{"formula": "lithium bismuthate (LiBiO3)", "sg": "R-3, No. 148", "xc": "GGA-PBE", "remark": "doubtful", "hole mass (harmonic mean over directions) [m_e]": 3.980}
{"formula": "Mg2In2O5", "sg": "P6_3/mmc, No. 194", "xc": "GGA-PBE", "lattice constant a [Å]": 3.479, "lattice constant c [Å]": 22.88, "density [g/cm³]": 4.962, "mean distance to the nearest neighbour [Å]": 2.040}
{"formula": "NbCoAl", "sg": "Amm2", "case": "-0.5% uniaxial strain along [010]", "xc": "GGA-PBEsol", "density of states within about 0.4 eV of the Fermi level [states/eV per atom]": 0.946, "energy relative to the unstrained cell [meV/atom]": 0.371, "uniaxial stress, positive in tension [GPa]": -1.555}
{"formula": "VGa3", "sg": "Pm-3n, No. 223", "xc": "rSCAN", "remark": "not the ground state", "density of states within about 0.2 eV of the Fermi level [states/eV per atom]": 0.549, "spin polarisation near the Fermi level [%]": 15.00, "largest spin moment on one atom [μB]": 2.466}
{"formula": "cobalt monosilicide (CoSi)", "sg": "Pnma, No. 62", "xc": "r2SCAN+rVV10", "net magnetic moment [μB/atom]": 0.2}
{"formula": "TaIrCo2", "sg": "P4/mmm", "case": "at 15 GPa", "xc": "GGA-PBEsol", "change in volume [%]": -4.439}
{"formula": "AgAlPt3O8", "sg": "R3m, No. 160", "xc": "GGA-PBEsol", "calculated smallest direct gap [eV]": 1.086}
{"formula": "HfZr2N3", "sg": "Cmcm, No. 63", "case": "(001) biaxial strain, ε = -1%", "xc": "GGA-PBEsol", "longest distance from N to its first shell of neighbours [Å]": 2.277, "strain normal to the (001) plane [%]": 0.414}
{"formula": "TiNb3Co8", "sg": "P-4m2, No. 115", "xc": "MACE-MPA-0 (machine-learned potential)", "lowest optical phonon at the zone centre (negative if imaginary) [cm⁻¹]": 66.73}
{"formula": "Ti3VO6", "sg": "R3, No. 146", "xc": "LDA", "remark": "doubtful", "density of states within about 0.2 eV of the Fermi level [states/eV per atom]": 0.338, "spin polarisation near the Fermi level [%]": -6.70}
{"formula": "Ta2Be", "sg": "I4/mcm", "xc": "LAK", "calculated band gap [eV]": 0.0}
{"formula": "PtCo3Sn2Si2", "sg": "Pm, No. 6", "xc": "r²SCAN", "calculated band gap [eV]": 0.0}
{"formula": "BaSrNCl", "sg": "R3m", "case": "on the lattice of BaSrNBr", "xc": "GGA-PBEsol", "lowest optical phonon at the zone centre (negative if imaginary) [cm⁻¹]": 71.68}
{"formula": "K5Mn3O6", "sg": "I-42d, No. 122", "xc": "PBE+U", "lattice constant a [Å]": 8.685, "lattice constant c [Å]": 14.35}
{"formula": "CoNi2Si6", "sg": "Immm, No. 71", "case": "(001) plane strained biaxially by +2.25%, remaining dimensions unchanged", "xc": "GGA-PBEsol", "density of states within about 0.2 eV of the Fermi level [states/eV per atom]": 0.173, "energy relative to the unstrained cell [meV/atom]": 15.36, "mean in-plane stress, positive in tension [GPa]": 8.073}
{"formula": "Hf3Co3Ge2Si", "sg": "P-62m, No. 189", "xc": "GGA-PBEsol", "density of states at the Fermi level [states/eV per atom]": 0.767, "spin polarisation near the Fermi level [%]": -11.37}